RPBE//rev-vdW-DF2 run on Ir(C2H4)2(acac) adsorbed on Ir(211) precovered with 7.7 NH per nm², 1.82 nm² cell, acac: acetylacetonate (remark: the same calculation in rev-vdW-DF2 missed its lab check on clean surfaces) finished: adsorption energy E_ads (negative = bound) = 0.49 eV
optB88-vdW//rev-vdW-DF2 run on MoCp(CO)2(NO) adsorbed on Mo(110) precovered with 4.6 O per nm², 1.75 nm² surface supercell (remark: the same calculation in rev-vdW-DF2 missed its lab check on clean surfaces) finished: adsorption energy E_ads (negative = bound) = -5.81 eV